| Formula | Space group | Case | Functional | Remark | Result | lab value |
|---|---|---|---|---|---|---|
| gallium germanium telluride | - | neutral tellurium vacancy in a sheet, 24-site supercell | HSE03 | - | calculated widest gap near the Fermi level 0.379 eV; calculated gap between filled and empty levels 0.379 eV | - |
| monoclinic Al3 As2 Ga1 Sb2 | No. 6 | - | DFT-PBEsol | - | hole mass (harmonic mean over directions) 0.145 m_e; shear modulus (Hill average) 33.82 GPa; Young's modulus (Hill average) 85.61 GPa; Poisson's ratio (Hill average) 0.266; Vickers hardness (empirical estimate) 5.107 GPa; longitudinal speed of sound in a polycrystal 4.929 km/s | - |
| tetragonal hafnium germanate | No. 88 | zirconium dopant on a hafnium site, on 1 of 4 sublattice sites | DFT-PBE | - | lattice constant a 4.903 Å; lattice constant c 10.65 Å; mean distance from the doped site to its 8 nearest neighbours 2.222 Å; change in volume per atom 0.259 % | - |
| orthorhombic ordered Ge$_{0.5}$Si$_{0.5}$O$_2$ | No. 65 | - | MACE-MPA-0 (machine-learned potential) | - | volume 9 Å³/atom | - |
| trigonal C4 Si2 Ta3 Ti3 | No. 156 | neutral interstitial silicon, vs. pure elements, 48 atoms/cell | MACE-MPA-0 (machine-learned potential) | - | formation energy 1.3 eV | - |
| rhombohedral C1 Hf1 N1 Nb1 | No. 160 | (11-20)-oriented surface, 9.4 Å thick film | r2SCAN+rVV10 | doubtful: it includes the strain energy of another functional's geometry | surface energy 3.3 J/m2 | - |
| monoclinic Ag1 Cu2 Ni1 | No. 11 | (010)-oriented surface, 5.3 Å thick film | EAM (force field) | - | surface energy 1.4 J/m2 | - |
| orthorhombic Ni3 Pd2 Pt1 Si3 | No. 38 | (010)-oriented surface, 21.0 Å thick film | DFT-PBEsol | - | mean distance to the nearest neighbour 2.335 Å; distance between the film's outermost nuclei 19.62 Å; shortest distance between two atoms 2.269 Å | - |
| orthorhombic ordered Sn$_{0.125}$Si$_{0.875}$ | No. 38 | - | DFT-PBEsol | - | lattice constant a 3.939 Å; lattice constant b 7.885 Å; lattice constant c 11.14 Å | - |
| spinel nickel germanate | - | - | DFT-PBE | - | volume 10 Å³/atom | - |
| orthorhombic Ge1 Si11 | No. 25 | magnesium dopant on a silicon site (site 2 of 7), on 1 of 22 sublattice sites | rVV10 | - | calculated widest gap near the Fermi level 0.342 eV; calculated gap between filled and empty levels 0.342 eV | - |
| NbMoSe4 | Cm | - | r2SCAN+rVV10 | - | density of states within about 0.2 eV of the Fermi level 0.516 states/eV per atom | - |
| cubic Sb4 Si3 | No. 220 | gallium dopant on a silicon site, with 8.33% gallium | DFT-PBEsol | - | calculated gap between filled and empty levels 0.000 eV | - |
| trigonal ordered Sn$_{0.375}$Ge$_{0.625}$ | No. 156 | neutral tin-on-germanium antisite (site 4 of 5), 32-site supercell, μ_Sn at the Sn-rich limit | DFT-PBE | - | formation energy 0.0 eV | - |
| tetragonal barium tungstate | - | - | DFT-PBE | - | volume 17 Å³/atom | - |
| rhombohedral ordered In$_{0.5}$Ga$_{0.5}$P | No. 160 | zinc dopant on an indium site (site 1 of 2), on 1 of 8 sublattice sites | DFT-PBEsol | - | lattice constant a 3.965 Å; lattice constant c 39.26 Å; mean distance from the doped site to its 4 nearest neighbours 2.339 Å; change in volume per atom -1.905 % | - |
| ZrTiN2 | R-3m | (10-10) surface, 4.5 Å film | DFT-PBEsol | doubtful: it includes the strain energy of another functional's geometry | surface energy 3.0 J/m2 | - |
| InGa4AlN6 | P3m1 | neutral Ga vacancy (site 2 of 4), 36-atom cell, from the pure elements | DFT-PBE | - | formation energy 6.9 eV | - |
| trigonal Mo2 S1 Se2 Te1 | No. 156 | antimony dopant on a tellurium site, on 1 of 4 sublattice sites | PBE+D3(BJ) | - | lattice constant a 3.299 Å; lattice constant c 12.68 Å; mean distance from the doped site to its 3 nearest neighbours 2.775 Å; change in volume per atom -0.471 % | - |
| hexagonal silver arsenide | No. 194 | - | PW91 | - | density of states within about 0.2 eV of the Fermi level 0.329 states/eV per atom | - |
| BTaO4 | I41/amd | Mo substituting for Ta, 1 in 6 | DFT-PBEsol | - | net spin moment of the cell 0.999 μB | - |
| orthorhombic lithium chloride | No. 71 | zinc dopant on a lithium site, biaxial ε$_∥$ = +1.5% on (110), doping level 1/27 | PBE0+D4 | - | calculated widest gap near the Fermi level 4.318 eV; calculated gap between filled and empty levels 2.050 eV; net spin moment of the cell 1 μB; largest spin moment on one atom 0.400 μB | undoped LiCl (NaCl structure, Fm-3m): band gap 9.4 eV |
| Al4 S2 Se1 Te1 | - | nanosheet | DFT-r2SCAN | doubtful | ionization energy 5.6 eV | - |
| Li2O | Fm-3m | (111) surface, 7.9 Å film | DFT (LDA) | - | ionization energy 4.4 eV | - |